Computed values

ordered Hf₀.₅Zr₀.₅O₂ in #7, N-for-O substitution (site 4 of 4), 1 of 16 replaced by PBE (remark: doubtful: it includes the strain energy of another functional's geometry) -> ΔE_sub 5.35 eV
Co₂GaAl₂ in #156, Zn-for-Al substitution (6-fold site), 1 of 12 replaced by LDA (remark: doubtful: it includes the strain energy of another functional's geometry) -> ΔE_sub 0.99 eV
InGaZnO4 in R3m, Mg substituting for Zn, 1 in 7 by LDA (remark: doubtful: it includes the strain energy of another functional's geometry) -> ΔE_sub -2.40 eV
GaAl₅N₆ in #156, C-for-N substitution (site 5 of 6), 1 of 24 replaced by PBEsol -> ΔE_sub 4.00 eV
Hf8N5 in P-4m2, C substituting for N (site 3 of 4), 1 in 10 by rev-vdW-DF2 (remark: doubtful: it includes the strain energy of another functional's geometry) -> ΔE_sub 1.75 eV
strontium nitride chloride (Sr₂NCl) in #166, C-for-N substitution, +1% biaxial strain in the (0001) plane, 1/7 doping by PBE (remark: doubtful: it includes the strain energy of another functional's geometry) -> ΔE_sub 3.66 eV
ThOs₂Si₂ in #139, Au-for-Os substitution, 1 of 10 replaced by r2SCAN -> ΔE_sub 0.82 eV
PbSi₅Ge₆ in #156, Sb-for-Ge substitution (site 2 of 6), 1 of 18 replaced by PBE -> ΔE_sub 0.82 eV
SrH₄O₃ in #26, Ba-for-Sr substitution, 1 of 4 replaced by PBEsol+D3(BJ) (remark: doubtful: it includes the strain energy of another functional's geometry) -> ΔE_sub 0.33 eV
Ca₄BiAs in #107, Ni-for-As substitution, 1 of 5 replaced by LDA (remark: doubtful: it includes the strain energy of another functional's geometry) -> ΔE_sub 4.20 eV
ordered Sn₀.₂₅Ge₀.₇₅ in #160, Sb-for-Ge substitution (next to 4 Ge), biaxially strained by +0.5% in the (0001) plane ({111} in cubic notation), substituted fraction 1/21 by LDA -> ΔE_sub 0.49 eV
NbWS3Se in P3m1, Mo substituting for Nb, 1 in 4 by LDA (remark: doubtful: it includes the strain energy of another functional's geometry) -> ΔE_sub 0.39 eV
ordered Hf₀.₇₅Zr₀.₂₅O₂ in #111, Y-for-Zr substitution, 1 of 4 replaced by r²SCAN+rVV10 (remark: doubtful: it includes the strain energy of another functional's geometry) -> ΔE_sub 2.60 eV
Hf₃TaC₄ in #166, Cl-for-C substitution (next to 6 Hf), 1 of 16 replaced by PBE -> ΔE_sub 1.63 eV
MnPTe₃, Be-for-P substitution in a sheet, 1 of 6 replaced by PBE -> ΔE_sub -1.27 eV
manganese aluminate spinel in #227, Fe-for-Mn substitution, 1 of 8 replaced by AM05 (remark: doubtful: it includes the strain energy of another functional's geometry) -> ΔE_sub 1.21 eV